* WHf$_2$SiO$_8$ (space group Pm), at a pressure of 3 GPa: DFT-r2SCAN (remark: doubtful: the gap is so narrow that the bands may be crossed or inverted) calculated band gap E$_g$ 0.08 eV